Formula	Space group	Theory	Result	observed
orthorhombic Ba2ZnSb2	Ibam, no. 72	perturbation theory (r2SCAN)	electronic permittivity, as AMSET was given it 10.2	-
baddeleyite-type hafnium(IV) oxide	-	PBE0	electronic permittivity 4.25; lowest optical vibration at Γ 112 cm⁻¹; highest vibration at Γ, with the longitudinal shift 810 cm⁻¹	HfO2 (phase not stated): electronic permittivity 4 (from refractive index squared)
cubic PtPb2	Fm-3m, no. 225	r²SCAN	bulk modulus 80 GPa	-
hexagonal NbMoS4	P-6m2, no. 187	optB86b-vdW	net moment 0.0 μB/atom	-